First-principles data

compound; space group; system; theory; remark; surface energy [J m⁻²]
Pt2Ni; I4/mmm; (001) surface, 16.5 Å film; r2SCAN; -; 1.82
(010)-oriented Sn5S6 surface; C2/m; film 11.2 angstroms in thickness; optB86b-vdW; doubtful: it includes the strain energy of another functional's geometry; 0.55
(101)-oriented Zr4AuAg surface; P4/mmm; film 12.5 angstroms in thickness; optB86b-vdW; doubtful: it includes the strain energy of another functional's geometry; 1.98
(001)-oriented MgNi4As2 surface; P42/mnm; film 9.1 angstroms in thickness; HSE06; doubtful: it includes the strain energy of another functional's geometry; 1.49
(100)-oriented Ba2ScO4 surface; I4/mmm; film 6.2 angstroms in thickness; HSE03; doubtful: it includes the strain energy of another functional's geometry; 0.78
(100)-oriented Pd4Au5 surface; I4/mmm; film 8.5 angstroms in thickness; r2SCAN; -; 1.57
(010)-oriented Hf2S3 surface; C2/m; film 15.9 angstroms in thickness; HSE06; doubtful: it includes the strain energy of another functional's geometry; 0.70
Pt8Ag; P-31m; (0001) surface, 20.4 Å film; HSE06; doubtful: it includes the strain energy of another functional's geometry; 1.55
(100)-oriented BaAg2SiS2Te2 surface; C2; film 17.8 angstroms in thickness; r2SCAN+SOC; doubtful: it includes the strain energy of another functional's geometry; 0.22
(110)-oriented Mg8In3 surface; C2/m; film 8.1 angstroms in thickness; r2SCAN; -; 0.79
(010)-oriented GaAl3P2Sb2 surface; Cm; film 8.2 angstroms in thickness; TM; doubtful: it includes the strain energy of another functional's geometry; 0.70
(11-20)-oriented calcium metagermanate surface; R-3; film 10.3 angstroms in thickness; vdW-DF3-opt2; doubtful: it includes the strain energy of another functional's geometry; 0.92
(100)-oriented NaCaClBr2 surface; Cmcm; film 4.1 angstroms in thickness; PET-OMat-S (machine-learned potential); -; 0.19
(100)-oriented ScZr2Ni2 surface; P4/mbm; film 10.9 angstroms in thickness; MS0; doubtful: it includes the strain energy of another functional's geometry; 1.70
BaWN3; C2/m; (110) surface, 14.9 Å film; HSE06; -; 0.59
(11-20)-oriented TaNb2WC4 surface; R3m; film 6.3 angstroms in thickness; rev-vdW-DF2; doubtful: it includes the strain energy of another functional's geometry; 3.33